Calculated properties

According to HSE06, the (010) surface of monoclinic K2AgF4 (terminated by F over K, from the bulk band edges) has an E_vac − E_VBM of 6.57 eV.